DFT results

Compound  Symmetry  System  Theory  Remark  Result
orthorhombic Mg3ZnTe4  Pmn21, No. 31  -  DFT-HSE06  -  calculated least direct gap 3.04 eV; calculated band gap with spin-orbit coupling 2.74 eV
monoclinic Cs2Cd2Te2S  C2/m, No. 12  -  DFT-HSE06  -  calculated band gap 2.51 eV
Zn3In6P8  I-4m2  (100) surface  r2SCAN+rVV10  -  surface energy 0.76 J/m2
ZnNi4O5  C2/m  -  r2SCAN+U  -  calculated least direct gap 2.91 eV
rhombohedral Au2Ti2Ta2N3(0001) surface  R-3m, No. 166  -  DFT-r2SCAN  -  work function 4.34 eV
tetragonal Zn7Be24PtTe32(101) surface  P-42m, No. 111  -  DFT-r2SCAN  -  surface energy 0.37 J/m2
monoclinic NaSr3GaSbAsTe2  P21/c, No. 14  -  r2SCAN+rVV10  -  density 4.67 g/cm³; energy above competing phases 35 meV/atom; cohesive energy 3.62 eV/atom
hexagonal TiCu3(0001) surface  P63/mmc, No. 194  -  the study of adsorption in HSE06 (starting from r2SCAN's structures)  on one of two sides that nearly tie  adsorption energy of H by HSE06 -0.13 eV; adsorption energy of H less that of OH by HSE06 0.09 eV
ZnCoP2S6  P21  -  r2SCAN+rVV10  -  barrier to sliding 1.17 meV/Å²
tetragonal Hf2N2Te  P42/nmc, No. 137  -  DFT-r2SCAN  -  energy of formation -1.65 eV/atom
trigonal PtMo2O8  P-3, No. 147  -  DFT-HSE06  -  calculated least direct gap 3.60 eV; density 4.75 g/cm³; energy above competing phases 45 meV/atom
tetragonal Pb2RuO6  P42/mnm, No. 136  -  DFT-r2SCAN  -  shear modulus 63 GPa; Young's modulus 167 GPa
Be2TeSe  Cmmm  -  r2SCAN+rVV10  -  calculated band gap 2.66 eV
tetragonal TaRh5Bi2  I4/mmm, No. 139  -  r2SCAN, with faces that a learned potential relaxed and DFT didn't  -  formation energy of a 5 nm particle, from slabs that a learned potential relaxed and DFT didn't -0.068 eV per atom
BeAl2SiAs4  I-4  -  DFT-HSE06  -  calculated band gap 1.81 eV
rhombohedral La5Ni3Ga2Si3BrF  R3m, No. 160  -  r2SCAN+rVV10  the magnetic order is undecided  net moment 0.05 μB/atom